Simulation summary

According to transition-state theory on HSE06-D3(BJ)//r2SCAN+rVV10 (no better than guessing on published processes), the initial uptake of GeCl4 with no inhibitor on H/Ge(100)-(2×1) (1 H per dimer atom) vs a-SiO₂ (OH density 4.1 nm⁻²) (precursor at 10 Pa) (remark: r2SCAN+rVV10 missed its lab check on sticking probabilities; first steps on ideal surfaces, not a film's selectivity; one patch of a glass that a learned potential made; the limits are for a further step that takes 1 s or no time; the reference surface relaxed to a lower form; the slab has a lower form; this approach missed its lab check on selectivity; uptake on H-terminated Ge is rough; uptake on SiO2 may be too high) has a lower bound on log10 of the uptake rate on hydrogen-terminated germanium relative to SiO₂ at 400 °C of -2.2, a lower bound on log10 of the uptake rate on hydrogen-terminated germanium relative to SiO₂ at 500 °C of -3.4, a lower bound on log10 of the uptake rate on hydrogen-terminated germanium relative to SiO₂ at 600 °C of -4.3, an upper bound of log₁₀ of the uptake rate on hydrogen-terminated germanium relative to SiO₂ at 400 °C of -0.9, an upper bound of log₁₀ of the uptake rate on hydrogen-terminated germanium relative to SiO₂ at 500 °C of -0.6 and an upper bound of log₁₀ of the uptake rate on hydrogen-terminated germanium relative to SiO₂ at 600 °C of -0.4.